{"formula": "ordered HfSe1.75S0.25", "sg": "Cm", "xc": "BEEF-vdW", "formation energy [eV/atom]": -1.36}
{"formula": "Ga2SSeTe", "sg": "Cm", "xc": "mTASK", "calculated smallest direct gap [eV]": 2.004}
{"formula": "ScTa5", "sg": "Cmmm", "case": "on the lattice of ScMo5", "xc": "r2SCAN meta-GGA", "mean distance to the nearest neighbour [Å]": 2.726, "mean distance from the Ta site to its first shell of neighbours [Å]": 2.890}
{"formula": "Mn2FeHf3Sb6", "sg": "P-31m", "xc": "AM05", "magnetic moment [μB/atom]": 0.87}